1. Ti$_3$Cd$_2$B$_4$(0001) surface (space group #164): DFT-r2SCAN E$_{vac}$ − E$_F$ 4.54 eV
2. W$_3$Te$_4$(11$\bar{2}$3) surface (space group #148): r2SCAN+rVV10 E$_{vac}$ − E$_F$ 5.06 eV
3. LaOs$_2$B$_2$(001) surface (space group #139): r2SCAN+rVV10 E$_{vac}$ − E$_F$ 1.66 eV
4. MgPd$_2$As(110) surface (space group #62): DFT-r2SCAN E$_{vac}$ − E$_F$ 4.65 eV
5. TiW$_2$Au(001) surface (space group #129): DFT-r2SCAN E$_{vac}$ − E$_F$ 4.96 eV
6. TiGeAs(001) surface (space group #129): DFT-r2SCAN E$_{vac}$ − E$_F$ 5.00 eV
7. Ti7WRu6 (space group R-3), (21-34) surface: DFT-r2SCAN E$_{vac}$ − E$_F$ 3.84 eV
8. TiTa2CO2 (space group Amm2), (010) surface: DFT-r2SCAN E$_{vac}$ − E$_F$ 4.13 eV
9. TiNiRh2 (space group P42/mmc), (113) surface, no spin: DFT-r2SCAN E$_{vac}$ − E$_F$ 4.54 eV
10. pyrite-type platinum diantimonide(211) surface (space group #205): r2SCAN+rVV10 E$_{vac}$ − E$_F$ 4.84 eV
11. Nb6CoGa3 (space group Amm2), (120) surface: DFT-r2SCAN E$_{vac}$ − E$_F$ 4.23 eV
12. La$_2$Cr$_2$Co$_{12}$Si$_3$(10$\bar{1}$1) surface (space group #166): DFT-r2SCAN E$_{vac}$ − E$_F$ 3.48 eV
13. BaLa2GeSe2 (space group Cmcm), (010) surface: r2SCAN+rVV10 E$_{vac}$ − E$_F$ 1.58 eV
14. Ti$_3$WC$_4$(10$\bar{1}$2) surface (space group #194): DFT-PBEsol E$_{vac}$ − E$_F$ 4.00 eV
15. V$_2$W(12$\bar{3}$1) surface (space group #164): DFT-r2SCAN E$_{vac}$ − E$_F$ 4.09 eV
16. CaSiTe3 (space group R-3), (10-17) surface: r2SCAN+rVV10 E$_{vac}$ − E$_F$ 5.34 eV